Calculated properties

clean TiN(100) surface, reaction MoO2Cl2 → MoO2Cl2* (between the inhibitors) at a full inhibitor layer of acetylacetone (enol) (bound by Hacac → C5H7O2* + ½ H2; 3.4 per nm²), less one molecule per cell,, cell footprint 1.78 nm²; rev-vdW-DF2//r2SCAN+rVV10 (remark: not checked against measurements; the top may be a constrained point on the way into the layer); transition-state energy (relative to the separated reactants): -0.62 eV
amorphous Si₂N₂O substrate exposing 1.7 NH₂, 3.4 OH and 3.4 NH sites per square nanometer, reaction O-H* + Si2H6 → O-SiH2(SiH3)* + H2, cell footprint 1.18 nm²; ωB97M-V//r2SCAN+rVV10 with a CCSD(T) cluster correction (remark: r2SCAN+rVV10 missed its lab check on barriers; its edge-sharing tetrahedra may be unusually reactive; one patch of a glass that a learned potential made; the slab has a lower form); transition-state energy (relative to the separated reactants): 1.14 eV
amorphous SiO2, reaction Si-O + NH3 → Si-NH2 + H-O of one molecule with one Si-O bond, at one 1.63 Å bond picked as typical, with the attacked Si bonded to 4 O, and the leaving O to 2 Si at an angle of 125° to the bond; r2SCAN+rVV10 (remark: barely checked against measurements; a learned potential made the glass; probably about 0.2 eV too low, to judge by coupled cluster on molecules); transition-state energy (relative to the free gas and the empty glass): 1.77 eV; activation barrier (from the molecule's lowest state beside the bond): 2.09 eV
NH₂/NH-terminated amorphous Si₃N₄ (4.3 NH₂/nm², 4.3 NH/nm²), reaction N-H* + SiHCl3 → N-SiHCl2* + HCl, cell footprint 1.16 nm²; HSE06-D3(BJ)//r2SCAN+rVV10 (remark: r2SCAN+rVV10 missed its lab check on barriers; its edge-sharing tetrahedra may be unusually reactive; one patch of a glass that a learned potential made; the slab has a lower form); transition-state energy (relative to the separated reactants): -0.58 eV
bare molybdenum(110), reaction Ru(tmm)(CO)3 → C7H5O3Ru* + H* (by C-H scission; Ru(tmm)(CO)3 = tricarbonyl(trimethylenemethane)ruthenium) at a full inhibitor layer of acetic acid (bound by AcOH → C2H3O* + O* + ½ H2; 3.9 per nm²), cell footprint 1.54 nm²; optB88-vdW//r2SCAN+rVV10 (remark: not checked against measurements; an unconfirmed saddle; the inhibitors move aside, over an unknown barrier); transition-state energy (relative to the separated reactants): 0.28 eV; activation barrier (from the adsorbed state): 0.91 eV; shift of the transition-state energy by the inhibitor (inhibited less uninhibited surface, each at its best site): 4.57 eV
bare W(110), reaction Mo(PhEt)2 → C16H19Mo* + H* (by C-H scission; Mo(PhEt)2 = bis(ethylbenzene)molybdenum) at a full inhibitor layer of (dimethylamino)trimethylsilane (bound by SiMe3(NMe2) → SiC5H14N* + ½ H2; 2.0 per nm²), less one molecule per cell,, 1.48 nm² cell; r2SCAN+rVV10 (remark: not checked against measurements; a structure isn't fully relaxed); transition-state energy (relative to the separated reactants): -2.38 eV; shift of the transition-state energy by the inhibitor (inhibited less uninhibited surface, each at its best site): 1.53 eV; reaction energy (from the separated reactants to the adsorbed products): -3.43 eV
OH-terminated amorphous Al₂O₃ (7.2 OH nm⁻²), reaction O-H* + MoO2Br2 → O-MoO2Br* + HBr at a full inhibitor layer of aniline (bound by aniline + OH* → C6H6N* + H2O; 4.5 per nm²), less one molecule per cell,, cell footprint 1.11 nm²; r2SCAN+rVV10 (remark: not checked against measurements; from a constrained structure, not a true saddle; one patch of a glass that a learned potential made; the products lie above the transition state; the slab has a lower form); transition-state energy (relative to the separated reactants): 0.42 eV; shift of the transition-state energy by the inhibitor (inhibited less uninhibited surface, each at its best site): 1.45 eV
hydroxylated w-ZnO(0001) with 5.6 bridging OH nm⁻², reaction aniline → NHPh* + H* (by N-H scission), cell footprint 1.08 nm²; rev-vdW-DF2//r2SCAN+rVV10 (remark: r2SCAN+rVV10 missed its lab check on barriers; the polar slab has an unscreened field); transition-state energy (relative to the separated reactants): -1.01 eV
OH-terminated amorphous HfO₂ (6.7 OH nm⁻²), reaction O-H* + HfCp(OMe)3 → O-Hf(C5H5)(OMe)2* + MeOH (HfCp(OMe)3 = (cyclopentadienyl)trimethoxohafnium) at a full inhibitor layer of bis(dimethylamino)dimethylsilane (bound by SiMe2(NMe2)2 + H* → SiC4H12N* + C2H7N; 1.7 per nm²), cell footprint 1.19 nm²; HSE06-D3(BJ)//r2SCAN+rVV10 (remark: not checked against measurements; includes a rearrangement of the surface; one patch of a glass that a learned potential made; the top may be a constrained point on the way into the layer); transition-state energy (relative to the separated reactants): -0.14 eV; shift of the transition-state energy by the inhibitor (inhibited less uninhibited surface, each at its best site): 1.80 eV
bare ruthenium(0001), reaction [C5H14NSi]* + Hf(OtBu)4 → OtBu* + [C5H14NSi]Hf(OtBu)3* (Hf(OtBu)4 = tetrakis(tert-butoxo)hafnium) at a full inhibitor layer of (dimethylamino)trimethylsilane (bound by SiMe3(NMe2) → SiC5H14N* + ½ H2; 1.9 per nm²), cell footprint 1.57 nm²; rev-vdW-DF2//r2SCAN+rVV10 (remark: not checked against measurements; a structure isn't fully relaxed; from a constrained structure, not a true saddle); transition-state energy (relative to the separated reactants): 2.36 eV; activation barrier (from the adsorbed state): 2.48 eV